{"formula": "GaRuYSb3", "sg": "#99", "xc": "r²SCAN+rVV10", "net magnetization [μ_B/atom]": 0.00}
{"formula": "MnBeF6", "sg": "#14", "xc": "r²SCAN", "remark": "the crystal is unstable", "energy cost of F2 loss [eV per molecule]": 2.91}
{"formula": "gold trifluoride", "sg": "#178", "case": "without spin polarization", "measured": "AuF3 (P6122): formation enthalpy = -83.3 kcal/mol (298 K)", "xc": "r²SCAN+rVV10", "E_f [eV per atom]": -1.15}
{"formula": "ScZr2NbFe8", "sg": "R3m", "xc": "r²SCAN+rVV10", "maximum local magnetic moment [μ_B]": 2.48, "net magnetization [T]": 0.96, "spin polarization ratio at the Fermi energy (absolute value) [%]": 7}
{"formula": "BeCu2O3", "sg": "#119", "xc": "r²SCAN+U", "magnetization allowing for noncollinear spins [T]": 0.00, "E_FM − E_min (minimum over collinear and non-collinear orders) [meV per magnetic atom]": 21}
{"formula": "ScRhIr5SnB", "sg": "Imm2", "xc": "r²SCAN", "shear modulus G [GPa]": 129, "Young's modulus (Y) [GPa]": 332}
{"formula": "Ti2BaSe5", "sg": "#11", "xc": "r²SCAN+rVV10", "E_f [eV per atom]": -1.59}
{"formula": "VAl2MnSe5", "sg": "#156", "xc": "r²SCAN", "maximum local magnetic moment [μ_B]": 4.35, "net magnetization [T]": 0.00, "energy gain of the FM state over the most stable alternative spin configuration [meV per magnetic atom]": -38.4}
{"formula": "In2MgCu2S5", "sg": "#8", "case": "(100) facet", "xc": "r²SCAN", "remark": "may be polar", "specific surface energy [J m⁻²]": 0.67}
{"formula": "VRuO5", "sg": "#62", "xc": "r²SCAN+rVV10", "E_f [eV per atom]": -1.74}
{"formula": "V5O6", "sg": "P-1", "case": "element: Li", "xc": "derived from the filling of voids (a learned potential's choice of filling)", "Li intercalation capacity [mAh/g]": 75}
{"formula": "CoFeMnGe", "sg": "#216", "case": "(210) facet", "xc": "r²SCAN", "WF [eV]": 4.20}
{"formula": "ScMnMgO4", "sg": "#8", "xc": "r²SCAN+U", "density ρ [g/cm^3]": 3.95, "energy relative to competing phases [meV per atom]": 41}
{"formula": "Ta4Ni3PtB4", "sg": "Pm", "case": "(10-2) surface, no spin", "xc": "r²SCAN", "specific surface energy [J m⁻²]": 3.17}
{"formula": "CrAl3O6", "sg": "#155", "xc": "r²SCAN+U", "mean atomic volume [Å³ per atom]": 8.8}
{"formula": "Mg2Si2Te3", "sg": "#166", "xc": "optB86b-vdW", "E_f [eV per atom]": -0.42}
{"formula": "In3YO6", "sg": "#13", "xc": "r²SCAN", "mean atomic volume [Å³ per atom]": 13.6}
{"formula": "PdCuCl4", "sg": "#14", "xc": "r²SCAN+rVV10", "remark": "the magnetic order is undecided", "maximum local magnetic moment [μ_B]": 0.57, "net magnetization [T]": 0.09, "energy gain of the FM state over the most stable alternative spin configuration [meV per magnetic atom]": -0.1}
{"formula": "SrZnTe2", "sg": "Pmn21", "case": "no spin", "xc": "r²SCAN", "density ρ [g/cm^3]": 5.11, "E_coh [eV per atom]": 3.21}
{"formula": "Zr2Ge3", "sg": "#15", "xc": "r²SCAN", "mean atomic volume [Å³ per atom]": 18.6}
{"formula": "AlZr2Sb2", "sg": "#1", "xc": "r²SCAN+rVV10", "density ρ [g/cm^3]": 6.94, "energy relative to competing phases [meV per atom]": 38, "E_coh [eV per atom]": 4.95, "Fermi-level density of states [per eV per atom]": 0.40}
{"formula": "Ru2FeB", "sg": "#194", "xc": "r²SCAN", "bulk modulus K [GPa]": 254}
{"formula": "CuTa2B2", "sg": "#12", "xc": "r²SCAN", "density ρ [g/cm^3]": 13.16, "energy relative to competing phases [meV per atom]": 38, "E_coh [eV per atom]": 7.11, "Fermi-level density of states [per eV per atom]": 0.21}
{"formula": "Tm11Os4", "sg": "Fm-3m", "xc": "r²SCAN+rVV10", "mean atomic volume [Å³ per atom]": 22.8}